Calculated properties

interstitial O in amorphous In-Zn oxide (In:Zn = 5:1), at a site where it rests at charge 0 as a peroxide ion, with O bonded to In at 2.31 Å, In at 2.36 Å, In at 2.42 Å, and O bonded to Zn at 2.06 Å, In at 2.20 Å, In at 2.39 Å; r2SCAN (remark: a learned potential made the glass; not checked against measurements, and a related check on crystals missed; a single hole may be bound too weakly; one site in one model; a lower form of another sort isn't counted); transition level below conduction band (0/-1) -0.07 eV; transition level below conduction band (-1/-2) 0.50 eV
α-cristobalite SiO₂(101) surface with 4.9 single silanol groups per nm², band of the bend of CH bonded to two C and Hf (mixed with the C-C stretch of CH bonded to two C and Hf; the 3rd highest in wavenumber of 7 such; 3 modes per cell) at the reacting site after the step O-H* + Hf(MeCp)2Me(OMe) → O-Hf(MeCp)Me(OMe)* + MeCpH, simulation cell of 1.6 nm²; r2SCAN+rVV10 (remark: such values missed their lab check in r2SCAN+rVV10; the product may have lower forms); harmonic wavenumber of the band's lowest mode 1059 cm-1; harmonic wavenumber of the band's highest mode 1101 cm-1; harmonic wavenumber (as seen by a field normal to the surface) 1078 cm-1; harmonic wavenumber (as seen by a field parallel to the surface) 1073 cm-1
reaction TaO(OH)₂-OTaO(OH)₂ + CH3COOH (aq, Ta-O cleavage, Ta₂O₅ cluster model), alternative path (not the lowest found) with the incoming ligand adding to the metal first, 3 extra explicit waters, 1 M etchant; ωB97M-V/C-PCM//B3LYP-D4 (remark: this method missed its lab check; the metal has fewer neighbors than in many solids, so may react far more easily than its film; the metal may hold too few waters; ωB97M-V's barriers on metals are below measured ones; forms with a further bridge, which can be much lower, were left out); Gibbs energy barrier at 25 °C (largest rise from the reactants or any minimum reached first) 68.9 kJ/mol
zinc-blende InSb (space group F-43m), Pb on In's site; r2SCAN+rVV10 with HSE06 band edges + a hydrogenic model with r2SCAN's band mass (remark: an unsure finite-size correction; spin-orbit coupling matters here, and is left out; this method missed its lab check); transition level above valence band (+1/0) 0.36 eV; transition level below conduction band (+1/0) 0.00 eV